| compound | space group | case | functional | remark | result |
|---|---|---|---|---|---|
| cubic Laves phase EuPt2 | - | - | DFT (r2SCAN) | - | calculated density 15.50 g/cm^3; cohesion energy 5.57 eV atom⁻¹; electronic density of states at the Fermi level N(E_F) 1.00 per eV per atom |
| NaVW2O8 | P1, no. 1 | - | r2SCAN+U | - | computed E_g (direct) 0.95 eV |
| Na2SnTeO6 | R3, no. 146 | - | DFT (r2SCAN) | - | net spin moment 0.00 Bohr magnetons per atom |
| MgCO3 | P6322 | - | r2SCAN0 | - | net spin moment 0.00 Bohr magnetons per atom |
| K2Ag2IrO4 | C2/m, no. 12 | - | DFT (r2SCAN) | - | calculated density 5.03 g/cm^3; energy relative to competing phases 135 meV atom⁻¹; cohesion energy 3.75 eV atom⁻¹ |
| Li4Ni3Fe4O11 | Imm2, no. 44 | transition: Néel | r2SCAN+U linear response | - | molecular-field Néel point from a linear-response calculation 735 K |
| CdZn2V6O12 | I-4, no. 82 | - | r2SCAN+U | - | largest atom-resolved magnetic moment 1.50 μ_B; saturation magnetic polarisation J_s 0.00 T; min(E_non-FM) − E_FM -17 meV per magnetic atom |
| KBaSb | F-43m, no. 216 | - | hybrid DFT (HSE06) | - | computed energy gap 1.77 eV |
| LiVO2F2 | P21, no. 4 | - | r2SCAN+U | the crystal is unstable | oxidation potential vs. Li metal 4.11 V; reduction potential vs. Li 4.50 V |
| MgSnAsP | I212121, no. 24 | - | DFT (r2SCAN) | - | V/N 26.3 Å^3/atom |
| LiNiVO4 | Imma, no. 74 | - | DFT-PBE | - | largest atom-resolved magnetic moment 1.47 μ_B; saturation magnetic polarisation J_s 0.00 T; min(E_non-FM) − E_FM -18 meV per magnetic atom |
| NaInSn | F-43m | - | DFT (r2SCAN) | - | E_form -0.24 eV atom⁻¹ |
| rock salt NpTe | - | - | DFT (r2SCAN) | - | V/N 31.4 Å^3/atom |
| EuW2Si2C | P4/mmm, no. 123 | - | DFT (r2SCAN) | - | computed energy gap 0.00 eV |
| La2Cu2O5 | P42/m, no. 84 | - | DFT (r2SCAN) | - | E_form -2.38 eV atom⁻¹ |
| EuSiF6 | P42/mcm, no. 132 | - | DFT (r2SCAN) | - | V/N 12.6 Å^3/atom |